| formula | space group | case | method | remark | result |
|---|---|---|---|---|---|
| Ta5Mo3 | C2/m | Zr substituting for Ta (site 3 of 3), 1 in 15 | DFT-HSE06 | - | D(E) averaged from about 0.4 eV below to about 0.4 eV above EF 0.669 states/eV per atom |
| Pd2Ca6Ge | No. 157 | - | DFT-r2SCAN | - | D(E) averaged from about 0.4 eV below to about 0.4 eV above EF 0.555 states/eV per atom |
| AlAuTi | No. 194 | (11-20) face, film thickness 8.8 Å | DFT-HSE06 | - | E_vac − EF 4.7 eV |
| Rb3Mn2Br7 | I4/mmm | - | PET-OMat-S (machine-learned potential) | not the ground state | V/N 34 Å^3/atom |
| TaMoCo5Al | Amm2 | neutral Co vacancy (site 3 of 3), 32-atom cell | DFT-PBEsol | - | D(E) averaged from about 0.4 eV below to about 0.4 eV above EF 0.834 states/eV per atom |
| MgYSc2Cu4 | R-3m | - | BEEF-vdW | - | D(E) averaged from about 0.4 eV below to about 0.4 eV above EF 0.711 states/eV per atom |
| Sn2Ge2S3Se5 | No. 6 | free-standing 2D crystal, N = 3 layers | r2SCAN+D3(BJ) | doubtful | ionisation energy 6.4 eV |
| Zn2CdS2Te | No. 156 | (11-20) face, film thickness 6.1 Å | HISS | - | calculated Eg^dir 2.963 eV |